| Formula | Symmetry | Case | Theory | Result |
|---|---|---|---|---|
| zinc titanium telluride (Zn2TiTe4) | #11 | - | r2SCAN+rVV10 | volumetric mass density 5.89 g/cm³; formation energy with respect to competing phases 60 meV/atom; energy of cohesion 3.22 eV atom⁻¹; DOS at the Fermi level 0.14 per eV per atom |
| titanium iron boride (Ti2FeB6) | #191 | - | DFT (r2SCAN) | volumetric mass density 4.89 g/cm³; formation energy with respect to competing phases 59 meV/atom; energy of cohesion 6.43 eV atom⁻¹; DOS at the Fermi level 0.25 per eV per atom |
| molybdenum telluride (MoTe) | #2 | - | r2SCAN+rVV10 | volumetric mass density 8.01 g/cm³; formation energy with respect to competing phases 136 meV/atom; energy of cohesion 4.37 eV atom⁻¹; DOS at the Fermi level 0.02 per eV per atom |
| bismuth nickel oxide (Bi3NiO6) | #2 | - | r2SCAN+U+rVV10 | mean atomic volume 14 Å³ per atom |
| bismuth aluminum oxide (BiAl3O6) | #147 | - | r2SCAN+rVV10 | net magnetic moment μ 0.0 μB per atom |
| KSiB3 | R-3m | (0001) surface | DFT (r2SCAN) | E_vac − E_F 2.2 eV |
| palladium indium selenide (PdIn2Se4) | #14 | - | r2SCAN+rVV10 | E_f -0.6 eV atom⁻¹ |
| I2O3Si2 | #37 | - | r2SCAN+rVV10 | volumetric mass density 3.16 g/cm³; formation energy with respect to competing phases 64 meV/atom; energy of cohesion 5.03 eV atom⁻¹ |